With r2SCAN, we obtain for Mg2SeS (P-4m2, tetragonal) a maximum polar-mode LO frequency ωLO of 394 cm^-1.
Calculations on MnAs2S4 (C2/m, monoclinic) (at 300 K) with r2SCAN+rVV10 yield a lattice thermal conductivity along the a axis within a single 100 nm grain of 1.4 W m⁻¹ K⁻¹, a κL ∥ b (within one 100 nm grain) of 3.5 W m⁻¹ K⁻¹ and a lattice thermal conductivity along the c axis within a single 100 nm grain of 0.68 W m⁻¹ K⁻¹.
With r2SCAN+rVV10, we obtain for Pb2Se5 (P1, triclinic) an average Pb vibrational frequency ωav of 53 cm^-1 and an average Se vibrational frequency ωav of 119 cm^-1.
With r2SCAN, we obtain for SrCuScSe3 (Cmcm) a mean polar LO phonon energy of 28 meV.
Calculations on Ag2In2TeSe3 (C2, monoclinic) with r2SCAN + spin-orbit coupling (remark: The undoped crystal's own electrons and holes change the coefficient by 10 μV/K or more up to 10¹⁸ per cm³ at 600 K and up to 10¹⁹ at 900 K, and the second set's often at heavier doping and lower temperature too. Those values, of which some even have their sign reversed, hang on the gap, and on giving electrons and holes the same relaxation time. r2SCAN usually makes a gap too narrow. HSE06 gives these bands a gap of 0.85 eV) yield a largest principal value of the undoped σ/τ tensor at room temperature of 0.00077 ×10¹⁸ per Ω m s, a largest principal value of the undoped σ/τ tensor at 600 K of 0.085 ×10¹⁸ per Ω m s, a largest principal value of the undoped σ/τ tensor at 900 K of 0.52 ×10¹⁸ per Ω m s, an intrinsic conductivity per relaxation time σ/τ at room temperature along the second most conductive axis of 0.00065 ×10¹⁸ per Ω m s, an intrinsic conductivity per relaxation time σ/τ at 600 K along the second most conductive axis of 0.076 ×10¹⁸ per Ω m s and an intrinsic conductivity per relaxation time σ/τ at 900 K along the second most conductive axis of 0.47 ×10¹⁸ per Ω m s.
With r2SCAN + spin-orbit coupling, we obtain for Ba2Ca3Bi4 (P2_1/c, monoclinic) (remark: The undoped crystal's own electrons and holes change the coefficient by 10 μV/K or more up to 10¹⁸ per cm³ at 300 K, up to 10¹⁹ at 600 K and up to 10²⁰ at 900 K, and the second set's often at heavier doping and lower temperature too. Those values hang on the gap, and on giving electrons and holes the same relaxation time. r2SCAN usually makes a gap too narrow. HSE06 gives these bands a gap of 0.31 eV) an intrinsic electron or hole concentration at room temperature of 3.7e+17 per cm³, an intrinsic electron or hole concentration at 600 K of 1.5e+19 per cm³ and an intrinsic electron or hole concentration at 900 K of 6.4e+19 per cm³.
Calculations on Sr3AcFe2O8 (Amm2, orthorhombic) with r2SCAN+U yield a phonon free energy at 50 K of 51 meV per atom, a phonon free energy at 100 K of 49 meV per atom, a phonon free energy at 200 K of 37 meV per atom, a phonon free energy at 298 K of 17 meV per atom, a phonon free energy at 600 K of -85 meV per atom and a phonon free energy at 1000 K of -278 meV per atom.
Calculations on Al2SbAs (P-4m2, tetragonal) with r2SCAN yield a dE_g/dT due to thermal expansion at room temperature of 0.00 meV/K, a thermal-expansion term of the zero-point band-gap renormalisation of 0.00 meV and a thermal expansion (TE) correction to the static-lattice bandgap at room temperature of -1 meV.